ZrO<sub>2</sub>:(Ba,Mo) in the polar Pca2₁ phase, on 3.12% and 3.12% of cation sites respectively, stress-free, one Zr<sub>30</sub>BaMoO<sub>64</sub> SQS, monodomain, 1 = long axis, 3 = polarization direction with fluorite as the nonpolar reference; HSE06 (remark: not checked against measurements); piezoelectric coefficient e<sub>33</sub>: -1.86 C m⁻²; piezoelectric coefficient e<sub>31</sub>: -3.17 C m⁻²; piezoelectric coefficient e<sub>32</sub>: -1.74 C m⁻²; piezoelectric coefficient e<sub>15</sub>: -0.49 C m⁻²; piezoelectric coefficient e<sub>24</sub>: 0.66 C m⁻²
amorphous indium-gallium oxide (3:1 In:Ga), O atom (bonded to 4 In; 3.17 Å from the defect) at an O vacancy with one H 2.6 Å away (charge -1; as H on metal; the missing O was bonded to 3 In; the metals nearest to the vacant site are In at 1.6 Å, In at 2.2 Å, In at 2.5 Å, In at 2.8 Å and Ga at 3.0 Å); HSE06 on r2SCAN geometries (remark: such values missed their lab check; a learned potential made the glass; it may ionize in a larger cell; metals trap two of the electrons, and in HSE06 such forms are almost never as stable as charge +1); ¹⁷O C_Q: 3.71 MHz
zircon-type ZrSiO<sub>4</sub>, N-vacancy pair (NO–VO), charge +2, spin 1/2, about Cs symmetry, nucleus: Si with 3 O at 1.63 Å and 1 N at 1.77 Å, 1.77 Å from the atom with the most spin; HSE06 (remark: the isotropic part lacks core polarization); isotropic part of the ²⁹Si hyperfine tensor: 31.5 MHz; anisotropic ²⁹Si hyperfine constant b (A∥ = a + 2b): 0.96 MHz
amorphous indium-gallium oxide (1:5 In:Ga), O atom (bonded to 3 Ga; 3.87 Å from the defect) at interstitial H (charge +1; as a hydroxyl; nearest metals Ga at 2.5 Å, Ga at 2.6 Å, In at 2.7 Å, Ga at 3.2 Å and Ga at 3.4 Å); r²SCAN (remark: not checked against measurements; a learned potential made the glass; includes a lasting rearrangement of the glass; without the cell's charged background, about 0.2 eV higher per unit of positive charge; with the core hole its sign may differ); O 1s binding energy shift in the initial-state approximation, relative to the O mean in the pristine film: 0.32 eV; initial-state contribution to the O 1s binding energy shift, referenced to the same atom with no defect present: 0.04 eV
perovskite-type BaTiO<sub>3</sub> co-doped on the Ti sublattice with 1 Ga and 1 Ta per 8 formula units, stress-free monoclinic cell (Cm), most stable ordering examined, a ≤ b ≤ c in pseudocubic notation, constant-strain values for one domain at 0 K; r2SCAN+rVV10 with PBEsol's Born charges and ε∞ (remark: this method missed its lab check; seems to include a switch that may be irreversible; the cell is polar, so this may be a frozen ferroelectric's response); ε<sub>r</sub> along b between E = −1 and +1 MV/cm: 107; b-axis induced polarization at E = 1 MV/cm (stiffer bias polarity): 4.88 μC/cm²; ESD at 1 MV/cm along b (stiffer bias polarity): 2.33 J/cm³; ΔP<sub>b</sub> from 0 to 1 MV/cm (E ∥ b, softer sense): 13.97 μC/cm²; energy stored per unit volume in a 1 MV/cm field along the softer of the ±b directions: 5.12 J/cm³
bare GaAs(110), C atom (bonded to 2 H, C and Al; one of 2 alike) of intact adsorbed AlEt3, coverage 0.74 per nm²; PBEsol ΔSCF on r2SCAN+rVV10 geometries (remark: its lab check passed, but had no case like this; partly dissociated, with a bond stretched by over 18%); E<sub>B</sub>(C 1s) (adsorbate-free surface E<sub>vac</sub> = 0, calibrated to one experimental line): 288.61 eV
hydroxylated anatase TiO2(001), with 4.7 terminal OH per nm², reaction O-H* + TiCp2Me2 → O-Ti(C5H5)2Me* + CH4 (first ligand exchange), 1.28 nm² cell; RPBE//r2SCAN+rVV10 (remark: not checked against measurements); E<sub>ads</sub> of the unreacted molecule (negative = bound): 0.22 eV; reaction energy with both reactants and products at infinite separation: -1.22 eV; pre-desorption reaction energy, from separated reactants to adsorbed products: -1.11 eV; energy cost of desorbing the gaseous product from the surface: -0.11 eV
initially adsorbate-free bixbyite Y<sub>2</sub>O<sub>3</sub>(111) with 1.5 O per nm² swapped for S, reaction O(surface) + 1/2 S2(g) → S(surface) + 1/2 O2(g), simulation cell with a 1.94 nm² cross-section parallel to the surface; rev-vdW-DF2//r2SCAN+rVV10 (remark: not checked against measurements); integral reaction energy at this coverage, averaged from zero coverage: 1.54 eV
α-cristobalite SiO2(101) with 4.9 single silanols per nm², reaction O-Fe(C5H5)* + NH3 → O-Fe(NH2)* + CpH (co-reactant's ligand exchange; following O-H* + FeCp2 → O-Fe(C5H5)* + CpH; the grafted Fe is bonded to one O and one OH of the surface), 1.63 nm² cell; HSE06-D3(BJ)//r2SCAN+rVV10 (remark: r2SCAN+rVV10 missed its lab check on barriers; a lower path may exist); activation energy from the adsorbed state: 1.56 eV; E<sub>TS</sub> relative to separated reactants: 0.60 eV; backward barrier from the adsorbed products: 0.78 eV; overall barrier height, largest energy difference between any state and a later, higher one, counting desorption: 1.60 eV
F-43m InSb host with boron incorporated at 3.12% of the indium lattice positions (4.5×10²⁰ cm⁻³), periodically repeated neutral impurity, at the pure host's r2SCAN+rVV10 lattice constants, SOC not included; LAK on r2SCAN geometries (remark: not checked against measurements); impurity potential seen by electrons 0.74 eV from E<sub>C</sub> at a crystal momentum transfer of 0.83 Å⁻¹ (rms matrix element × V<sub>cell</sub>): 250 eV Å³
Al(CH<sub>3</sub>)<sub>3</sub> adsorbed on the Ru(10-15) surface precovered with 7.4 × 10^14 CH<sub>3</sub>/cm², 1.35 nm² of surface per periodic cell; r2SCAN+rVV10//rev-vdW-DF2 (remark: the same calculation in rev-vdW-DF2 missed its lab check on clean surfaces; a bond is so stretched that an adsorbate may be little more than its pieces; the layer rearranges into a higher form than its reference, and a lower one may exist; an adsorbed state may be short-lived); adsorption energy ΔE<sub>ads</sub> (exothermic negative): -1.63 eV
beta-PbF<sub>2</sub> (111), reaction Pb* + F* + SiH4(g) → PbH* + SiH3F(g) at a top Pb atom (originally bonded to 7 F), simulation cell with a 1.35 nm² cross-section parallel to the surface; HSE06-D3(BJ)//r2SCAN+rVV10 (remark: not checked against measurements; may include a rearrangement of the surface); ligand uptake energy (negative = exothermic): 0.80 eV
H:Si(001)-2×1, reaction Ga(CH3)3(g) + H* → Ga(CH3)2* + CH4(g) (exchange with a surface group; the two bonds swap partners) at a surface Ge atom next to Ge, calculated in a cell of 2.36 square nanometers; r2SCAN+rVV10 (remark: not checked against measurements); activation energy from the adsorbed state: 0.84 eV; TS energy relative to isolated reactants: 0.37 eV; backward activation energy from the adsorbed product complex: 1.72 eV; largest energy rise from any state to any later state along the reaction coordinate, including product desorption: 0.84 eV
gaseous TiCpMe2, name: (cyclopentadienyl)dimethyltitanium; G0W0@ωB97X-D3(BJ)//ωB97X-D3(BJ) (remark: not checked against measurements); electron binding energy of occupied level 1, numbered downward from the highest with degenerate levels taken together: 7.2 eV; electron binding energy of occupied level 2, numbered downward from the highest with degenerate levels taken together: 8.9 eV; electron binding energy of occupied level 3, numbered downward from the highest with degenerate levels taken together: 9.3 eV; electron binding energy of occupied level 4, numbered downward from the highest with degenerate levels taken together: 9.3 eV; electron binding energy of occupied level 5, numbered downward from the highest with degenerate levels taken together: 9.4 eV; electron binding energy of occupied level 6, numbered downward from the highest with degenerate levels taken together: 13.1 eV
NH<sub>2</sub>/NH-terminated β-Si<sub>3</sub>N<sub>4</sub>(0001) (6.0 NH<sub>2</sub> nm⁻², 6.0 NH nm⁻²), band of the antisymmetric N-H stretch of hydrogen-bonded NH2 bonded to Hf and Si (one mode per cell) at the reacting site after the step N-HfCl3* + N2H4 → N-HfCl2(NHNH2)* + HCl (earlier: HfCl4 binds at N-H and loses Cl as HCl), cell covering 1.5 square nanometres; rev-vdW-DF2 (remark: such values missed their lab check in r2SCAN+rVV10; the product may have lower forms); harmonic frequency ω: 3379 1/cm
Ga substituted at the Pd position in non-crystalline Pd<sub>80</sub>Si<sub>20</sub>, mean value over the sites sampled; RPBE on r2SCAN geometries (remark: not checked against measurements; a learned potential made the glass; some hops end in hardly any well; only 1 site gave a value; sites were chosen for an easy hop of the host's atom); activation barrier for a jump into an adjacent vacant Pd site: 0.21 eV